Computed values

PBEsol run on Fe2AlGa3O8 in R-3m (remark: not the ground state) finished: density of states within about 0.4 eV of the Fermi level = 0.415 states/eV per atom, spin polarisation near the Fermi level = -98.30 %, shear modulus (Hill average) = 69.55 GPa, Young's modulus (Hill average) = 185.8 GPa, elastic constant C11 = 306.2 GPa, elastic constant C12 = 148.4 GPa
OFR2 run on HfZrPtTeS5 in No. 8 finished: density of states within about 0.4 eV of the Fermi level = 0.323 states/eV per atom
rev-vdW-DF2 run on Hf2SiAsTe2 in No. 115 finished: density of states within about 0.4 eV of the Fermi level = 0.249 states/eV per atom
LDA run on tetragonal GeP in No. 107 finished: density of states within about 0.4 eV of the Fermi level = 0.215 states/eV per atom
r2SCAN+SOC run on Pd6Pt2Ag in Immm finished: density of states within about 0.4 eV of the Fermi level = 1.353 states/eV per atom
vdW-DF3-opt1 run on Ba4CaSc3Sb4 in No. 121 (remark: doubtful: the average over energy may be far from the value at the Fermi level itself, and can even change the other way) finished: density of states within about 0.4 eV of the Fermi level = 1.343 states/eV per atom
HSEsol run on LaMnCoGe2 in No. 119 finished: density of states within about 0.4 eV of the Fermi level = 0.307 states/eV per atom, spin polarisation near the Fermi level = -37.31 %, largest spin moment on one atom = 4.074 μB
LDA run on ZrSnPt3Se10 in No. 156, under 3 GPa finished: density of states within about 0.4 eV of the Fermi level = 0.219 states/eV per atom
LDA (VWN) run on PtAlGe in No. 216 (remark: doubtful) finished: density of states within about 0.4 eV of the Fermi level = 0.317 states/eV per atom
HSE06 run on Hf2Nb7 in No. 12 finished: density of states within about 0.4 eV of the Fermi level = 1.054 states/eV per atom
HSE06 run on MnTiNbAu in No. 35 finished: density of states within about 0.4 eV of the Fermi level = 0.539 states/eV per atom, spin polarisation near the Fermi level = -21.70 %, largest spin moment on one atom = 4.128 μB
LDA run on In5GaAs2Bi4 in C2 finished: density of states within about 0.4 eV of the Fermi level = 0.094 states/eV per atom
r2SCAN+rVV10 run on WMo3 in No. 12 finished: density of states within about 0.4 eV of the Fermi level = 0.561 states/eV per atom
r2SCAN+D3(BJ) run on HfZr3Se6Te2 in No. 156, +0.75% (0001) biaxial strain finished: density of states within about 0.4 eV of the Fermi level = 0.180 states/eV per atom, energy relative to the unstrained cell = 1.076 meV/atom, mean in-plane stress, positive in tension = 0.856 GPa
HSE06 run on Ag6CuNiIn4 in No. 8 (remark: doubtful) finished: density of states within about 0.4 eV of the Fermi level = 0.246 states/eV per atom
TM run on YScTe in No. 129 finished: density of states within about 0.4 eV of the Fermi level = 0.833 states/eV per atom